Computed values

Compound  Space group  Theory  Result
MgZn2SeTe2  P3m1  PBEsol  bulk elastic modulus 48 GPa
Sr4MgSe5 (strontium magnesium selenide)  I4/mmm  MACE-MPA-0 (machine-learned potential)  lowest optical phonon frequency at Γ (imaginary shown as negative) -129.1 cm⁻¹